HSE06 hybrid DFT run on BaTi(AsO4)2 [C2/m] finished: computed bandgap = 4.35 eV
HSE06 hybrid DFT run on Rb2N3Br [No. 127] finished: computed bandgap = 5.23 eV
HSE06 hybrid DFT run on rubidium bismuth neptunium selenide (Rb2BiNpSe4) [No. 10] finished: computed bandgap = 1.93 eV
r2SCAN meta-GGA run on divanadium trisulfide (V2S3) [No. 14] finished: computed bandgap = 0.00 eV
r2SCAN meta-GGA run on actinium manganese plutonium sulfide (Ac2MnPuS6) [No. 148] finished: computed bandgap = 0.42 eV
HSE06 hybrid DFT run on LiEuS2O8 [No. 118] finished: computed bandgap = 2.81 eV
HSE06 hybrid DFT run on sodium barium hydride (Na2BaH4) [No. 63] finished: computed bandgap = 3.92 eV
HSE06 hybrid DFT run on yttrium iridium bromide (Y6IrBr10) [No. 2] finished: computed bandgap = 0.48 eV
HSE06 hybrid DFT run on ScCsGeBr6 [No. 149] finished: computed bandgap = 3.85 eV
HSE06 hybrid DFT run on rubidium bismuth scandium telluride (Rb2BiScTe4) [No. 10] finished: computed bandgap = 2.11 eV
HSE06 hybrid DFT run on CaOBr2 [No. 8] finished: computed bandgap = 3.51 eV
HSE06 hybrid DFT run on ordered SrRhGe0.5Si0.5 [No. 99] finished: computed bandgap = 0.00 eV
r2SCAN meta-GGA run on Ta-Ni compound TaNi4 [No. 87] finished: computed bandgap = 0.00 eV
HSE06 hybrid DFT run on barium tantalum nitride (Ba2TaN3) [No. 15] finished: computed bandgap = 2.99 eV
r²SCAN+rVV10 run on rubidium copper magnesium chloride (Rb2CuMgCl5) [No. 36] finished: computed bandgap = 2.51 eV
r2SCAN meta-GGA run on Na3YbTa4O12 [Pm] finished: computed bandgap = 0.00 eV